Computed values

## I_S-doped cubic ZnS (F-43m) at 3.12% S-site occupancy (8.0×10^20 cm^-3), periodic array of neutral dopants, at the undoped r2SCAN lattice, no spin-orbit coupling
LAK on r2SCAN geometries results
remark: not checked against measurements
M_rms·V_cell for dopant scattering of electrons (q = 0.58 Å⁻¹, states 1.17 eV from E_c): 72 eV Å³

## W(CH3)6* splitting into W(CH3)5* and CH3* on the (112) facet of tetragonal WSi2, Si-terminated, with 14.5 Si per nm² preadsorbed, 1.24 nm² cell
harmonic transition-state theory on optB88-vdW//rev-vdW-DF2 results
remark: the same calculation in rev-vdW-DF2 missed its lab check on clean surfaces' barriers; an adsorbed state may be short-lived; the search may have missed a lower arrangement of the layer; may be too fast, as any rise to the separated fragments isn't counted
log10 of the forward rate constant in s⁻¹ at 200 °C: 6.4
log10 of the forward rate constant in s⁻¹ at 300 °C: 7.7
log10 of the forward rate constant in s⁻¹ at 400 °C: 8.7

## rhombohedral bismuth selenide, Na_Bi center
r2SCAN+rVV10 with HSE06 band edges + a hydrogenic model with r2SCAN's band mass results
remark: spin-orbit coupling matters here, and is left out; this method missed its lab check
(0/−) thermodynamic transition level above the valence band edge: 0.00 eV
(0/−) thermodynamic transition level below the conduction band edge: 0.81 eV
(−/2−) thermodynamic transition level above the valence band edge: 0.01 eV
(−/2−) thermodynamic transition level below the conduction band edge: 0.80 eV

## Ru substituting for Sc at the Σ11 (113)[1-10] symmetric tilt grain boundary in L12 Al3Sc, one solute atom per 1.11 nm²
DFT-r2SCAN results
remark: not checked against measurements
change in Griffith work of interfacial separation per solute atom (Rice-Wang, negative if embrittling), solute at the energetically preferred site on either fracture surface: 0.04 eV
change in the Griffith work of interfacial separation due to the solute (most stable site on either fracture surface): 0.01 J/m^2
solute segregation energy to the free surface of Al3Sc, substitutional bulk reference, most favourable site on either fracture surface (negative favours segregation): -1.13 eV

## HfF4 surface with (100) orientation, ligand transfer F* + Si(CH3)3(NMe2) → NMe2* + SiF(CH3)3, which hands NMe2 to a top Hf atom (originally bonded to 6 F), 1.52 nm² cell
ωB97M-V//r2SCAN+rVV10 results
remark: not checked against measurements
adsorption energy before reaction (negative if bound): -1.89 eV
ΔE (separated reactants → separated products): -0.33 eV
E(adsorbed products) − E(separated reactants): -1.20 eV
desorption energy (E_des) of the gas-phase product: 0.87 eV

## amorphous indium-zinc oxide (2:1 In:Zn), In atom (bonded to 5 O; 3.22 Å from the defect) at an O vacancy holding two H (charge +2; as one H on metal and a hydroxyl; the missing O was bonded to 3 In and 1 Zn; nearest metals In at 2.1 Å, In at 2.1 Å, In at 2.6 Å, Zn at 2.9 Å and In at 3.2 Å)
DFT-r2SCAN results
remark: not checked against measurements; a learned potential made the glass; without the cell's charged background, about 0.2 eV higher per unit of positive charge; with the core hole its sign may differ
initial-state In 1s core-level shift (CLS) from the mean In binding energy in the defect-free film: 0.09 eV
change in the atom's initial-state In 1s binding energy on introducing the defect: 0.07 eV

## reaction Ni(CH2CHCH2)(Cp)* → Ni(Cp)* + CH2CHCH2* on Al/Ni-terminated NiAl(110) precovered with 22.4 Ni per nm², 0.94 nm² cell
harmonic transition-state theory on rev-vdW-DF2 results
remark: this method missed its lab check on clean surfaces' barriers; the surface itself rearranges; the layer rearranges into a higher form than its reference, and a lower one may exist; only an estimate, as no saddle converged; may be too fast, as any rise to the separated fragments isn't counted
log10 γ at 300 °C, γ = reaction probability per gas-surface collision: 0.0

## Si(100)-(2×1), with one H on each dimer atom, band of the Mo-Si stretch of Si bonded to Mo and three Si (mixed with the motion of the slab's own bonds; one mode per cell) at the reacting site after the step Si-H* + Mo(NtBu)2(NMe2)2 → Si-Mo(NtBu)2(NMe2)* + HNMe2, 1.2 nm² cell
r2SCAN+rVV10 results
remark: the product may have lower forms
harmonic wavenumber: 391 cm^-1

## HfO2 (Pca21), Ta on Hf's site next to interstitial H, charge -3, C1 symmetry, local vibrational mode: the 3rd highest of 3
RPBE at r2SCAN's lattice results
remark: its lab check passed, but had no case like this; may lie within the host's longitudinal optical band
harmonic wavenumber: 780 cm^-1

## amorphous gallium-zinc oxide (1:1 Ga:Zn), Zn atom (bonded to 4 O at 1.89 to 2.08 Å), defect-free, quenched sample 3
LAK on r2SCAN geometries results
remark: such values missed their lab check; a learned potential made the glass; the sign means little, as η is near 1
⁶⁷Zn quadrupole coupling constant (C_Q): 18.5 MHz

## ZrN(100) + 19.1 S/nm² (adsorbed on the bare surface), 0.84 nm² cell
RPBE//r2SCAN+rVV10 results
remark: a rebuilt layer, which a real surface needn't reach; the slab may be too thin
electron work function: 5.91 eV
change in surface work function compared with the surface before modification: 3.78 eV

## polar Pca2₁ phase of ZrO2 with 6.25 cat.% Sr and compensating vacancies on 3.12% of O sites, clamped to the polar phase's (001) plane at 0% biaxial strain, in its own lowest orientation, one quasi-random Zr30Sr2O62 cell
r2SCAN+rVV10 results
remark: not checked against measurements
shortest axis of the pseudocubic unit cell: 5.067 angstrom
intermediate edge length of the pseudocubic cell: 5.134 angstrom
longest edge of the pseudocubic cell: 5.293 angstrom